When the etch step (*O)3SiF + H2O(g) + H2O(g) → (*O)2SiF(OH) + *OH + H2O(g) (H2O breaking the Si-O back bond, with a second H2O as the proton's relay) on amorphous SiO$_2$ slab terminated with OH at an areal density of 4.1 nm⁻² (cleavage of the 1.61 Å bond of the Si initially coordinated by F at 1.58 Å and O at 1.60, 1.61 and 1.63 Å, cell area 1.45 nm²) is calculated with transition-state theory on r2SCAN+rVV10 (remark: this method missed its lab check on barriers; a higher saddle may lie on the way; one patch of a glass that a learned potential made; one site of one small amorphous model; other bonds change too; the reference surface relaxed to a lower form; the surface is metastable, as it has a lower form), the log10 of the rate constant in s⁻¹ for passage from the adsorbed state through the TS at 25 °C is -3.6, the log10 of the rate constant in s⁻¹ for passage from the adsorbed state through the TS at 250 °C is 2.0 and the log10 of the rate constant in s⁻¹ for passage from the adsorbed state through the TS at 600 °C is 4.8. When the reaction N-H* + WCl5 → N-WCl4* + HCl (first ligand exchange) on β-Si3N4(0001) with 6.0 NH2 and 6.0 NH per nm² (1.50 nm² cell) is calculated with transition-state theory on HSE06-D3(BJ)//r2SCAN+rVV10 (remark: r2SCAN+rVV10 missed its lab check on barriers; a lower path may exist), the decadic logarithm of the kinetic constant in 1/s for an intermediate crossing the barrier at 100 °C is 5.7, the decadic logarithm of the kinetic constant in 1/s for an intermediate crossing the barrier at 200 °C is 7.1, the decadic logarithm of the kinetic constant in 1/s for an intermediate crossing the barrier at 300 °C is 8.0 and the decadic logarithm of the kinetic constant in 1/s for an intermediate crossing the barrier at 400 °C is 8.7. When the reaction C2H4(g) → C2H4* (addition to dangling bonds; one C atom bonds to each site) at the two atoms of one dimer (bare Si and bare Si) on otherwise chlorine-terminated Si(001)-2×1 surface (lateral cell size 2.36 nm²) is calculated with transition-state theory on HSE06-D3(BJ)//r2SCAN+rVV10 with a ωB97M-V cluster correction (remark: r2SCAN+rVV10 missed its lab check on barriers), the lg(k/s⁻¹) for passage over the barrier from the adsorbed state at 400 °C is 11.3, the lg(k/s⁻¹) for passage over the barrier from the adsorbed state at 600 °C is 11.5, the lg(k/s⁻¹) for passage over the barrier from the adsorbed state at 800 °C is 11.7 and the lg(k/s⁻¹) for passage over the barrier from the adsorbed state at 1000 °C is 11.8. We ran transition-state theory on HSE06-D3(BJ)//r2SCAN+rVV10 with a ωB97M-V cluster correction on the reaction Ge2H6(g) → GeH3* + GeH3* (dissociative adsorption) at the two atoms of one dimer (bare Ge and bare Ge) on otherwise H-covered Si0.75Ge0.25(001)-2×1, strained to the lattice of Si (−1.0%) (2.36 nm² cell) (remark: r2SCAN+rVV10 missed its lab check on barriers; one random arrangement of the alloy) and found that its common logarithm of the rate constant in s⁻¹ for the adsorbed reactant to cross the barrier at 800 °C is 7.5 and its common logarithm of the rate constant in s⁻¹ for the adsorbed reactant to cross the barrier at 1000 °C is 8.3. We ran transition-state theory on HSE06-D3(BJ)//r2SCAN+rVV10 on the ligand transfer F* + Al(CH3)3 → CH3* + AlF(CH3)2, which hands CH3 to a top Al atom (originally bonded to 3 O and 3 F) on fluorinated alpha-Al$_2$O$_3$(0001), 15.3 F/nm² (A = 1.37 nm² per surface cell) (remark: r2SCAN+rVV10 missed its lab check on barriers; a surface atom is also pulled from its site; the products lie above the transition state) and found that its lg(k/s⁻¹) at 150 °C, reactant already adsorbed is -5.0, its lg(k/s⁻¹) at 250 °C, reactant already adsorbed is -1.5 and its lg(k/s⁻¹) at 350 °C, reactant already adsorbed is 0.8. We ran transition-state theory on rev-vdW-DF2//r2SCAN+rVV10 on the ligand transfer F* + Al(CH3)3 → CH3* + AlF(CH3)2, which hands CH3 to a top Sn atom (originally bonded to 6 F) on (001) SnF$_4$ (A = 1.65 nm² per surface cell) (remark: r2SCAN+rVV10 missed its lab check on barriers; a higher saddle may lie on the way; a lower path may exist; its electronic state is in doubt) and found that its lg(k/s⁻¹) at 150 °C, reactant already adsorbed is 6.7, its lg(k/s⁻¹) at 250 °C, reactant already adsorbed is 7.7 and its lg(k/s⁻¹) at 350 °C, reactant already adsorbed is 8.4. We ran transition-state theory on r2SCAN+rVV10 on the reaction CH3* + H* → CH4(g) (recombinative desorption) at two neighbouring top atoms (Ga-CH3 and Ga-H) on Al-substituted GaN(0001) (one Al at the closest equivalent top-layer position with no bond to the reaction site, surface otherwise H-covered) (0.75 ML H coverage, 1.05 nm² surface cell) (remark: this method missed its lab check on barriers) and found that its log10 of the rate coefficient for crossing the barrier, in s⁻¹, at 700 °C is 0.1, its log10 of the rate coefficient for crossing the barrier, in s⁻¹, at 900 °C is 2.3 and its log10 of the rate coefficient for crossing the barrier, in s⁻¹, at 1100 °C is 3.9. When the ligand transfer F* + Si(CH3)4 → CH3* + SiF(CH3)3, which hands CH3 to a top Al atom (originally bonded to 5 F) on glassy AlF$_3$ (A = 1.39 nm² per surface cell) is calculated with transition-state theory on rev-vdW-DF2//r2SCAN+rVV10 (remark: r2SCAN+rVV10 missed its lab check on barriers; a lower path may exist; one site of one small amorphous model), the lg(k/s⁻¹) at 150 °C, reactant already adsorbed is -10.0, the lg(k/s⁻¹) at 250 °C, reactant already adsorbed is -5.8 and the lg(k/s⁻¹) at 350 °C, reactant already adsorbed is -3.0.